DFT results

## C8H8O2S2 (space group P-1)
HSE06+D3 results
calculated lowest direct bandgap: 2.160 eV

## Ni12In3Sn (space group P4/mmm)
PBEsol results
atomic volume: 12 Å³ per atom